Calculated properties

Compound	Symmetry	Method	Density of electronic states at ε_F [per eV per atom]
Al2Ir2Mn2TaHf	P-4m2	r2SCAN meta-GGA	0.51
CuPt2Sc	Pmmm	r2SCAN meta-GGA	0.27
Al4V2Sc	I4/mmm	r2SCAN meta-GGA	0.36
Ru6Zr2C	Fm-3m	r2SCAN meta-GGA	0.69
AcAsO	Cmcm	r2SCAN meta-GGA	0.18
Ga3Pd2Mg2	C2/m	r2SCAN meta-GGA	0.25
Al4Au3Sr	P4/mmm	r2SCAN meta-GGA	0.37
CrB-type VB	Cmcm	r2SCAN meta-GGA	0.28